Calculated properties

compound; space group; system; method; lowest zone-center optical phonon frequency (negative if imaginary) [cm-1]
Ag3CuIn2; Pm, monoclinic; shear strain of +1.5% between the [001] and [010] directions; PET-OMat-S (machine-learned potential); 43.77